crystal; space group; functional; formation energy per atom [eV/atom]
Mn2Pt5O12; P-1, No. 2; r2SCAN+U+rVV10; -0.95